{"formula": "Sc3Ga5O12 (scandium gallium oxide)", "sg": "P-1", "xc": "DFT-r2SCAN", "shear elastic modulus [GPa]": 72, "E [GPa]": 188}
{"formula": "Ba3NiO4 (barium nickel oxide)", "sg": "R-3c", "case": "(11-20) face, on: cation", "xc": "DFT-r2SCAN", "remark": "with the H2O split", "adsorption energy E_ads of H2O on a surface metal or metalloid cation [eV]": -1.90}
{"formula": "beta-Mg3As2", "sg": "P-3m1", "case": "H interstitial (H_i)", "xc": "the study of a defect (r2SCAN, against HSE06's band edges)", "ΔE_f of the defect at midgap under optimal growth conditions for its formation [eV]": 1.78}
{"formula": "Hg8Cd7PdO16", "sg": "C2/m", "xc": "DFT-HSE06", "calculated density [g/cc]": 8.69, "decomposition energy (negative if stable) [meV per atom]": 34}
{"formula": "PtC4O2N2H10Cl2", "sg": "P-1", "case": "Ir dopant on a Pt site (IrPt)", "xc": "derived from HSE06, and from the study of a defect (r2SCAN+rVV10, against HSE06's band edges)", "distance from the dopant's acceptor transition level to the nearer of the VBM and CBM [eV]": 1.50}
{"formula": "Y2NS", "sg": "R-3m", "xc": "DFT-r2SCAN", "ΔE_f [eV atom⁻¹]": -2.1}
{"formula": "Cs2HgCl2F2", "sg": "I4/mmm", "xc": "DFT-HSE06", "calculated direct band gap [eV]": 4.78}
{"formula": "Sc-Fe-Ga compound Sc2FeGa8", "sg": "P4/mmm", "case": "(1 0 1) face", "xc": "DFT-r2SCAN", "surface energy per unit area [J/m^2]": 1.2}
{"formula": "Ti15CrSi16 (titanium chromium silicide)", "sg": "Cm", "xc": "DFT-r2SCAN", "maximum local magnetic moment [Bohr magnetons]": 2.49, "μ_0M_s [T]": 0.00, "modulus of the electron spin polarization P(E_F) [%]": 0.00, "energy by which FM order is favored over the best competing order [meV per magnetic atom]": -4}
{"formula": "HfTa5C5 (hafnium tantalum carbide)", "sg": "C2/m", "case": "dilute Hg solute", "xc": "DFT-r2SCAN", "mercury heat of solution [eV]": 4.24, "solution enthalpy ΔH_sol of Hg at the solid solubility limit [eV]": 4.24, "relaxation volume of the Hg solute [Å3]": 5.9}
{"formula": "Ge3As2Se6", "sg": "R-3m", "xc": "DFT-HSE06", "calculated direct band gap [eV]": 0.59}
{"formula": "Cr4Al13Si4 (chromium aluminum silicide)", "sg": "F-43m", "case": "compare: mixture", "xc": "LDA against the same mixture relaxed again", "ΔE_LDA vs. competing-phase mixture [meV per atom]": -115}